| crystal | system | theory | remark | isotropic hyperfine coupling constant of ¹⁷⁷Hf [MHz] | ¹⁷⁷Hf anisotropic hyperfine parameter b (A∥ = a + 2b) [MHz] |
|---|---|---|---|---|---|
| monoclinic hafnium oxide | Sn_{Hf}-N_{i} complex, charge 0, spin 1/2, about C1 symmetry, nucleus: Hf with 7 O at 2.10 to 2.26 Å and 1 N at 2.25 Å, 2.25 Å from the atom with the most spin | r2SCAN on HSE06 geometries | the isotropic part lacks core polarization | -11.8 | 1.78 |